First-principles data

[r2SCAN+rVV10] KGeSb (Pnma): magnetic moment = 0.00 μB per atom
[HSEsol] chalcopyrite BeCN2 (I-42d): magnetic moment = 0.00 μB per atom
[r2SCAN] AcTaO4 (Cmc21): magnetic moment = 0.00 μB per atom
[r2SCAN] Mn₆TeO₁₂ (R3̄): magnetic moment = 0.00 μB per atom
[r2SCAN] Ga₂Cd₃Si₂As₄S₄ (P4̄): magnetic moment = 0.00 μB per atom
[r2SCAN] ordered Cd₀.₂₅Zn₀.₇₅Te (I4̄2m): magnetic moment = 0.00 μB per atom
[r2SCANh] SrCN₂ (I4/mcm): magnetic moment = 0.00 μB per atom
[r2SCAN+U] FeLaF₆ (R3̄): magnetic moment = 0.00 μB per atom
[HSE06] Mg₂CaH₆ (P3̄1m): magnetic moment = 0.00 μB per atom
[r2SCAN] Zr7Al6C11 (R-3m): magnetic moment = 0.00 μB per atom
[r2SCAN] Ir₂TaB₂ (Cc): magnetic moment = 0.00 μB per atom
[r2SCAN+rVV10] NbO₂I (Cm): magnetic moment = 0.00 μB per atom